Simulation summary

| formula | symmetry | case | functional | remark | result | measured |
|---|---|---|---|---|---|---|
| BaNbAsO6 | P312, #149 | - | PBE | - | hole mass (harmonic mean over directions) 1.589 m_e; shear modulus (Hill average) 37.91 GPa; Young's modulus (Hill average) 100.2 GPa; elastic constant C11 200.4 GPa; elastic constant C12 105.0 GPa | - |
| Fe3RhCo2 | Pmma, #51 | under uniaxial strain of +1.6% in the [001] direction, other dimensions fixed | MACE-MPA-0 (machine-learned potential) | - | energy relative to the unstrained cell 2.703 meV/atom; uniaxial stress, positive in tension 4.288 GPa | - |
| RhMn | Pm-3m, #221 | - | SCAN | not the ground state | density of states within about 0.4 eV of the Fermi level 0.931 states/eV per atom; largest spin moment on one atom 3.922 μB | RhMn (tetragonal CuAu (L1_0) type, P4/mmm): ordered moment = 2.3 μB (for Mn, 77 K, neutron diffraction) |
| Ba2PTaO6 | P4/mmm | - | PBE | - | density 6.895 g/cm³; mean distance to the nearest neighbour 2.175 Å; lattice constant a 4.068 Å; lattice constant c 8.479 Å; mean distance from the P site to its 6 nearest neighbours 2.108 Å | - |
| FeNi | R-3m, #166 | - | PET-OMat-S (machine-learned potential) | - | energy relative to the CsCl type structure -87.57 meV/atom | - |
| Bi3SbTe6 | - | 2D slab, +1.2% uniaxial strain along the shortest lattice vector | PBE | - | ionization energy 5.30 eV | - |
| VCo2Pb | Fm-3m, #225 | - | r²SCAN | - | density of states within about 0.2 eV of the Fermi level 0.848 states/eV per atom; mean Fermi velocity 1.477 10⁵ m/s; spin polarisation near the Fermi level 99.29 %; largest spin moment on one atom 1.183 μB | - |
| PbSnP2 | R3m, #160 | - | PET-OMAD-S+D3(BJ) (machine-learned potential) | - | elastic constant C11 71.68 GPa; elastic constant C12 21.16 GPa; elastic constant C13 9.88 GPa; elastic constant C33 49.29 GPa; elastic constant C44 -13.47 GPa | - |